Computed values

monoclinic La$_3$GaAl$_4$O$_{12}$ (Cm) | MACE-MPA-0+D3(BJ) (machine-learned potential) | shear modulus (Hill average) 52.46 GPa | Young's modulus (Hill average) 136.2 GPa | highest zone-centre vibration of the computed cell 770.0 cm⁻¹ | Poisson's ratio (Hill average) 0.298 | longitudinal speed of sound in a polycrystal 6.079 km/s | transverse speed of sound in a polycrystal 3.260 km/s
orthorhombic MgVO$_3$ (Cmcm) | PET-OMat-S (machine-learned potential) | shear modulus (Hill average) 33.18 GPa | Young's modulus (Hill average) 90.30 GPa | Poisson's ratio (Hill average) 0.361
trigonal Ba$_2$NiF$_6$ (P-3m1) | PET-OMat-S (machine-learned potential) | shear modulus (Hill average) 30.84 GPa | Young's modulus (Hill average) 80.62 GPa | elastic constant C11 112.7 GPa | elastic constant C12 45.12 GPa | elastic constant C13 50.76 GPa | elastic constant C33 108.7 GPa
tetragonal CaRh$_2$GaSi (P4/nmm) | MACE-MPA-0 (machine-learned potential) | shear modulus (Hill average) 35.84 GPa | Young's modulus (Hill average) 96.94 GPa | elastic constant C11 155.4 GPa | elastic constant C12 65.85 GPa | elastic constant C13 98.32 GPa | elastic constant C33 156.3 GPa